First-principles data

compound  case  theory  remark  result
tetragonal (P42/nmc) Hf0.25Zr0.75O2 with Sr on 3.12% of the cation sites and compensating vacancies on 1.56% of the O sites  stress-free, one quasi-random Zr24Hf7SrO63 cell  r²SCAN+rVV10  the tetragonal cell is distorted, and is tetragonal only on average  mean Born effective charge of Sr 2.61 e; mean Born effective charge of Zr 5.40 e; mean Born effective charge of Hf 5.28 e; mean Born effective charge of O -2.69 e
strontium-doped HfO2, monoclinic P21/c polymorph, 3.12% cation-site substitution, 1.56% of O sites vacant as compensation  clamped to the polar phase's (001) plane at +3% biaxial strain, in its own lowest orientation, one quasi-random Hf31SrO63 cell  r²SCAN+rVV10  -  mean Born effective charge of Sr 2.67 e; mean Born effective charge of Hf 5.10 e; mean Born effective charge of O -2.55 e